Simulation summary

Within DFT-PBE, FeCoNi [P2/m] is found to have a calculated band gap of 0.00 eV. w-BN [P63mc] (-2% biaxial strain in the (10-10) plane) was studied in PET-OMAD-S (machine-learned potential), where its lowest optical phonon at the zone centre (negative if imaginary) equals 433.3 cm⁻¹. monoclinic WMoS<sub>4</sub> [C2/m, No. 12] (under 1.5 GPa) was studied in PET-OMAD-S+D3(BJ) (machine-learned potential), where its volume equals 16.1 Å³/atom. TePBr [P-6m2] was studied in PBE+D3(BJ), where its density of states within about 0.2 eV of the Fermi level equals 0.601 states/eV per atom. Within DFT-PBEsol, TaNbAsP [Imm2] (+1% biaxial strain in the (001) plane) is found to have a density of states within about 0.2 eV of the Fermi level of 0.172 states/eV per atom. A free-standing 2D crystal of InGaO<sub>2</sub> was studied in PBE0@PBE, where its calculated smallest direct gap equals 3.410 eV. tetragonal Pt<sub>6</sub>InP [P4/mmm, No. 123] was studied in PET-MAD-S 1.6 (machine-learned potential), where its elastic constant C44 equals 50.55 GPa and its Poisson's ratio (Hill average) equals 0.411. Within HSEsol, a free-standing 2D crystal of In<sub>2</sub>GaSc<sub>3</sub>S<sub>9</sub> is found to have a calculated smallest direct gap of 2.686 eV. Within PBE+D3(BJ), hexagonal NaZn<sub>2</sub> [P6/mmm, No. 191] is found to have a volume of 17.8 Å³/atom. Within MACE-MPA-0+D3(BJ) (machine-learned potential), monoclinic SnGe<sub>4</sub>SiN<sub>8</sub> [Pm, No. 6] is found to have an energy of formation of -0.30 eV/atom. orthorhombic zirconium germanate (ZrGeO<sub>4</sub>) [P2<sub>1</sub>2<sub>1</sub>2, No. 18] was studied in rigid-ion Morse (force field), where its shear modulus (Hill average) equals 121.4 GPa and its Young's modulus (Hill average) equals 314.9 GPa. Within HSE06@PBE, monoclinic Mg<sub>4</sub>HfSiO<sub>8</sub> [C2/m, No. 12] ([010] axis strained uniaxially by +2%) is found to have a calculated band gap of 5.05 eV.